First-principles data

Compound & Space group & Method & Result \\
\hline
CaAl3Si & I4mm & r2SCAN & mean Bader charge (Ca) 1.38 e; mean Bader charge (Al) 0.40 e; mean Bader charge (Si) -2.59 e \\
AgICl2 & C2/m & HSE06 & calculated band gap 1.7 eV \\
FeNiRhGa & F-43m & r2SCAN & permittivity at 633 nm (ε1) 9.1; permittivity at 633 nm (ε2) 21 \\
GdScGe & I4/mmm & r2SCAN & mean Bader charge (Gd) 1.31 e; mean Bader charge (Sc) 1.06 e; mean Bader charge (Ge) -2.28 e \\